crystal	case	theory	remark	¹⁷O quadrupole coupling constant (C_Q) [MHz]	asymmetry parameter η of the electric field gradient tensor
InGaZnO₄ quenched into the amorphous state at 270 K ps⁻¹	O atom (bonded to 1 In and 3 Zn; 3.48 Å from the defect) at interstitial H (charge -1; as a hydroxyl; nearest metals Zn at 2.4 Å, Ga at 2.4 Å, Ga at 2.5 Å, In at 2.7 Å and Zn at 2.7 Å)	DFT (r2SCAN)	such values missed their lab check; a learned potential made the glass; the structure isn't a minimum in HSE06; it may ionize in a larger cell; metals trap two of the electrons, and in HSE06 such forms are almost never as stable as charge +1; the sign means little, as η is near 1	-1.00	0.97